Hg4Se3S [Cc, monoclinic] was studied in MVS (remark: doubtful), where its m_h* (harmonic average over directions) equals 0.801 mₑ.
Ba2CdZnO2S2 [P3m1, trigonal] was studied in LDA+U (remark: doubtful), where its m_h* (harmonic average over directions) equals 0.594 mₑ.
Within N12, ZnInPTe [R3m] is found to have a m_h* (harmonic average over directions) of 0.173 mₑ, a Voigt–Reuss–Hill shear modulus of 29.07 GPa, an aggregate Young's modulus Y (VRH) of 74.66 GPa, an elastic tensor component C11 of 104.5 GPa and an elastic tensor component C12 of 38.56 GPa.
C6Br4O6Ru2 [C2/m] (+3.6% shear strain between [100] and [010]) was studied in r²SCAN+D3(BJ) (remark: doubtful), where its m_h* (harmonic average over directions) equals 5.395 mₑ.
Within r2SCAN, Mg5OSe4 [Immm, orthorhombic] is found to have a m_h* (harmonic average over directions) of 0.501 mₑ.
ilmenite-type LiNbO3 [R-3] was studied in PBEsol, where its m_h* (harmonic average over directions) equals 1.714 mₑ.
RuFeP4 [P2/m, monoclinic] was studied in r²SCAN+rVV10 (remark: doubtful), where its m_h* (harmonic average over directions) equals 0.632 mₑ.
Mg3Hg2Se5 [I-4m2, tetragonal] ((001) in-plane biaxial strain of -0.75%) was studied in r2SCAN, where its m_h* (harmonic average over directions) equals 0.397 mₑ, its strain-induced change in total energy equals 0.420 meV/atom and its mean biaxial stress (tension positive) equals -0.314 GPa.